SnNiV [F$\bar{4}$3m] was studied in DFT (r2SCAN), where its mass density equals 7.49 g/cm^3, its atomization energy per atom equals 4.32 eV atom⁻¹ and its total DOS at the Fermi energy equals 0.921 per eV per atom.
Ba2Ca(PO4)2 [C2/m] was studied in DFT (r2SCAN), where its net magnetization equals 0.00 μ_B/atom.
Sn$_3$NaSbTe$_5$ [R3m] was studied in r²SCAN+rVV10, where its net magnetization equals 0.00 μ_B/atom.
Nb$_3$Zr$_2$N$_6$ [Cm] was studied in DFT (r2SCAN), where its ΔH$_f$ equals -1.47 eV atom⁻¹.
When Ni0.75Pt0.25 (alloy) is measured, the saturation moment per atom is 0.44 μB. PtNi$_3$ [R$\bar{3}$m] was studied in DFT (r2SCAN), where its largest local moment equals 0.94 μ_B, its μ$_{0M}$ equals 0.68 T, its absolute DOS spin polarization at E$_F$ equals 71 % and its min(E$_{non}$-FM) − E$_{FM}$ equals 28 meV per magnetic atom.
Within r²SCAN+U, Fe$_3$Mn$_2$Li$_3$O$_8$ [R$\bar{3}$m] is found to have a net magnetization of 0.31 μ_B/atom.
Within optB86b-vdW, tetragonal BiLaOS$_2$ is found to have a mass density of 6.25 g/cm^3 and an E$_{compound}$ − E$_{competing}$ phases of 1 meV per atom.
Within DFT (PBE), Ti$_3$B$_5$C [P$\bar{6}$2m] is found to have a computed VBM–CBM gap of 0.00 eV.
Within r²SCAN+rVV10, BaCdPb [P63/mmc] is found to have a ΔH$_f$ of -0.59 eV atom⁻¹.
Within DFT (r2SCAN), YbCu2O2 [I41/amd] is found to have a ΔH$_f$ of -1.50 eV atom⁻¹.
CuSmSrSe$_3$ [Cmcm] was studied in DFT (PBE), where its ΔH$_f$ equals -1.55 eV atom⁻¹.
Mg2AlO2(BO3) [P2/m] was studied in DFT (r2SCAN), where its mass density equals 3.34 g/cm^3, its E$_{compound}$ − E$_{competing}$ phases equals 82 meV per atom and its atomization energy per atom equals 5.99 eV atom⁻¹.
Within DFT (r2SCAN), Na$_6$O$_2$Se [Fm$\bar{3}$m] is found to have a volume of 20.5 Å^3/atom.
Within r²SCAN+rVV10, Be$_2$NaCsO$_3$ [Amm2] is found to have a ΔH$_f$ of -2.25 eV atom⁻¹.
WMoF6 [P4/mmm] was studied in r²SCANh, where its volume equals 17.0 Å^3/atom.
Y$_2$LiAsSe$_2$ [P$\bar{3}$m1] was studied in hybrid DFT (HSE06), where its volume equals 23.6 Å^3/atom.